Simulation summary

Calculations on the (101) surface of TlGaTe2 (space group I4/mcm) (7.9 Å film) with DFT-LDA (remark: doubtful: it includes the strain energy of another functional's geometry) yield a surface energy of 0.45 J/m2.
With GGA-PBEsol, we obtain for the (100) surface of CoPtNi (space group P4/nmm) (5.3 Å film) a mean distance to the nearest neighbour of 2.422 Å, a distance between the film's outermost nuclei of 4.867 Å and a shortest distance between two atoms of 2.326 Å.
Calculations on a slab cut parallel to the (11-20) plane of Cd1 Hg1 Te2 (about 7 Å thick ({110} on the underlying cubic axes), with S for the outermost Te) with AM05 yield an ionization potential of 5.52 eV.
Calculations on the (010) facet of monoclinic calcium carbide-II (4.1 Å film) with r²SCAN yield a surface energy of 0.87 J/m2.
Calculations on a free-standing 2D crystal of Ge1 P1 Te2 Ti1 (space group R3m) (3 layers) with r²SCAN+D3(BJ)-ATM (remark: doubtful) yield a work function of 5.24 eV.
With GGA-PBEsol, we obtain for a tin-on-titanium substitution in C1 Hf1 O1 Ti1 (space group R3m) (1 in 7) a lattice constant a of 3.174 Å, a lattice constant c of 15.49 Å, a mean distance from the doped site to its 6 nearest neighbours of 2.399 Å and a change in volume per atom of 3.204 %.
Calculations on a germanium-on-phosphorus substitution (next to 2 Cd and 2 Ta) in Cd2 Ga1 P4 Ta1 (space group Pmm2) (1 in 16) with GGA-PBEsol (remark: doubtful: the moment doesn't fit the electron count, so bands are partly filled on this k-mesh) yield a net spin moment of the cell of 0.720 μB and a largest spin moment on one atom of 0.072 μB.
Calculations on the (110) facet of aluminum nitride (space group F-43m) (18.6 Å film) with GGA-PBE yield an ionization potential of 5.64 eV. Measurements on AlN (P63mc) find an ionisation energy of 9.5 eV (air-exposed epitaxial film, unchanged after sputter and anneal, synchrotron ARUPS).
With GGA-PBE, we obtain for a neutral aluminum vacancy in Al1 N2 Sc1 (space group R-3m) (28-atom cell) a mean outward shift of the defect site's first shell of neighbours of 0.157 Å and a largest shift of a host atom of 0.165 Å.
With GGA-PBEsol, we obtain for a neutral oxygen vacancy (site 1 of 2) in Hf1 O8 Si2 Zr1 (space group I-4m2) (36-atom cell, from the pure elements) a formation energy of 5.78 eV.
Calculations on the (111) facet of antifluorite diiridium phosphide (9.7 Å film) with RPBE (remark: doubtful: it includes the strain energy of another functional's geometry) yield a surface energy of 1.91 J/m2.
With GGA-PBEsol, we obtain for IrPt2PdSi4 (space group Pm) a lattice constant a of 5.494 Å, a lattice constant b of 3.541 Å and a lattice constant c of 5.989 Å.
With DFT-LDA, we obtain for the (110) facet of β-nickel monoaluminide (6.0 Å film) a mean distance to the nearest neighbour of 2.412 Å, a distance between the film's outermost nuclei of 4.173 Å and a shortest distance between two atoms of 2.361 Å.
With GGA-PBEsol, we obtain for C2 W1 Zr1 (space group P-6m2) a density of states within about 0.2 eV of the Fermi level of 0.642 states/eV per atom and a mean Fermi velocity of 3.099 10⁵ m/s.
Calculations on the (010) facet of Ge5 Si1 W3 (space group Fmm2) (7.1 Å film) with r²SCAN yield a work function of 4.42 eV.
Calculations on the (010) facet of C2 Nb1 Ta1 (space group R-3m) (4.7 Å film) with GGA-PBEsol yield a surface energy of 3.64 J/m2.
With r²SCAN, we obtain for Co1 Fe2 Ni1 (space group Pmma) a magnetic moment of 1.97 μB/atom.
Calculations on M'-type yttrium tantalate with GGA-PBEsol yield a mean distance from Y to its 8 nearest neighbours of 2.353 Å.
With MACE-MPA-0 (machine-learned potential), we obtain for the (110) surface of gamma-CuBr (space group F-43m) (10.1 Å film) a surface energy of 0.05 J/m2.
Calculations on B1 Co1 Fe1 (space group Fmmm) with r²SCAN yield a magnetic moment of 1.19 μB/atom.
Calculations on the (110) facet of NaCl-type lanthanum monoselenide (4.3 Å film) with GGA-PBE yield a theoretical band gap of 0.00 eV. As measured, bulk LaSe (NaCl type, Fm-3m) has a band gap of 0 eV (a metal, no gap).
Calculations on a neutral interstitial carbon atom in Al2 Cu1 (space group P-3m1) (27-atom cell, Cu-rich) with SevenNet-0 (machine-learned potential) yield a formation energy of 1.01 eV.
Calculations on the (010) facet of monoclinic Ba<sub>2</sub>BiTaO<sub>6</sub> (12.2 Å film) with GGA-PBE yield an electron affinity of 2.62 eV.
Calculations on the (001) facet of magnesium oxide (12.6 Å film) with r²SCAN yield an electron affinity of 1.12 eV. As measured, MgO (Fm-3m) has an electron affinity of 0.85 eV.
With PET-MAD-S 1.6 (machine-learned potential), we obtain for Al1 As2 Ga2 P1 (space group Imm2) a shear modulus (Hill average) of 42.61 GPa, a Young's modulus (Hill average) of 105.9 GPa, a Poisson's ratio (Hill average) of 0.243, a Vickers hardness (empirical estimate) of 6.434 GPa, a longitudinal speed of sound in a polycrystal of 5.362 km/s and a transverse speed of sound in a polycrystal of 3.124 km/s.
Calculations on an antimony-on-germanium substitution (next to 4 Ge) in Ge3 Si1 (space group R3m) (1 in 21) with GGA-PBEsol yield a lattice constant a of 3.992 Å, a lattice constant c of 19.64 Å, a mean distance from the doped site to its 4 nearest neighbours of 2.633 Å and a change in volume per atom of 1.830 %.
With PBE+D3, we obtain for an antimony-on-tin substitution in ε-Ag<sub>3</sub>Sn (25% Sb) a density of states within about 0.4 eV of the Fermi level of 0.251 states/eV per atom.
With r²SCAN+D3(BJ), we obtain for Ge1 O12 Si2 Sn3 (space group P1) (remark: doubtful: it includes the strain energy of another functional's geometry) an energy of mixing from SnSiO4 and SnGeO4 in the P2 structure of 3.292 meV/atom.
Calculations on a free-standing 2D crystal of Nb1 Se4 W1 with r²SCAN yield a work function of 5.49 eV.
Calculations on GeBi2Sb2Te7 (space group P3m1) with rev-vdW-DF2 yield a shear modulus (Hill average) of 23.61 GPa, a Young's modulus (Hill average) of 58.25 GPa, an elastic constant C11 of 76.76 GPa and an elastic constant C12 of 17.91 GPa.
With GGA-PBE, we obtain for the (100) facet of C5 Si1 Ta6 (space group C2/m) (14.6 Å film) a work function of 3.97 eV.
Calculations on the (11-20) surface of CdZnSSe (space group P3m1) (8.1 Å film) with GGA-PBEsol yield an ionization potential of 5.99 eV.